Crystal, Space group, System, Method, Remark, Result
amorphous SiO2 surface with Si-CH3 species at an areal density of 4.1 nm⁻², -, "C atom (bonded to 3 H and C; one of 3 alike) of intact adsorbed AlEt3, adsorption density 0.69 nm⁻²", PBEsol ΔSCF on r²SCAN+rVV10 geometries, "not checked against measurements; one small patch, and a learned potential made the glass; at best metastable, as a reacted form is lower", core-level C 1s binding-energy shift (relative to C bonded to 3 H and C in gaseous AlEt3) -1.56 eV
pristine (101) face of TiO2 in the anatase structure, -, "ordered monolayer of the thiol C12H23F3S (R-SH → RS* + H*, R = 12,12,12-trifluorododecyl, H* on a surface anion), grafting density 3.88 molecules/nm², 3 per simulation cell", r²SCAN+rVV10 on rev-vdW-DF2 geometries, "not checked against measurements; protons moved, so the layer isn't quite the equation's product", "reaction energy per molecule (from the uncoated surface and the gas, negative if favourable) -1.80 eV"
amorphous Ga-Zn-O with Ga:Zn = 1:5, -, "O atom (bonded to 2 Ga and 1 Zn; 2.81 Å from the defect) at an O vacancy holding two H (charge 0; as two H on metals; the missing O was bonded to 4 Zn; nearest metals Zn at 1.7 Å, Zn at 1.8 Å, Zn at 2.8 Å, Zn at 2.9 Å and Zn at 3.7 Å)", r²SCAN, not checked against measurements; a learned potential made the glass; with the core hole its sign may differ, initial-state O 1s binding-energy shift (relative to its element's mean in the defect-free film) 0.12 eV; initial-state O 1s binding-energy shift (relative to the same atom without the defect) -0.09 eV
the aqueous reaction H3PO4 + Si(OH)2(OSiH3)(CH2SiH3) → Si(OH)2(CH2SiH3)(OP(O)(OH)2) + SiH3(OH), -, "undissociated molecules at 1 mol/L in pure water, no explicit solvent", ωB97M-V/SMD//B3LYP-D4, checked against only a few measurements, Gibbs energy of reaction at 25 °C 6.9 kJ/mol; electronic energy of reaction 2.8 kJ/mol
rhombohedral BaCu2Ga, No. 166, relaxed using the r2SCAN functional, r²SCAN+SOC, -, "product ρλ of resistivity and mean free path (constant mean free path, along a) 10.6 ×10⁻¹⁶ Ω m²; product ρλ of resistivity and mean free path (constant mean free path, along c) 51.0 ×10⁻¹⁶ Ω m²; product ρλ of resistivity and mean free path (constant mean free path, from the conductivity's mean over directions) 14.4 ×10⁻¹⁶ Ω m²"
amorphous Al2O3 with 7.2 OH per nm², -, "reaction O-H* + Si3H8 → O-SiH(SiH3)2* + H2, 1.11 nm² cell, gas at 10 Pa", transition-state theory on ωB97M-V//r²SCAN+rVV10, r2SCAN+rVV10 missed its lab check on sticking probabilities; a higher saddle may lie on the way; includes a surface proton's move; one patch of a glass that a learned potential made; other bonds change too; the slab has a lower form, Arrhenius activation energy of the reaction from the adsorbed state (250 °C) 1.11 eV; log10 of the rate constant of the reaction from the adsorbed state in s⁻¹ (250 °C) 0.7
rhombohedral indium gallium zinc oxide (ZnInGaO4), No. 160, Au on the In site, HSE06, -, highest stable charge 2 e; lowest stable charge -1 e
(111) CaF2, -, "ligand transfer F* + Si(CH3)4 → CH3* + SiF(CH3)3, which hands CH3 to a top Ca atom (originally bonded to 7 F), 1.52 nm² slab cell", r²SCAN+rVV10, -, length of the new C-Ca bond in the product 2.71 Å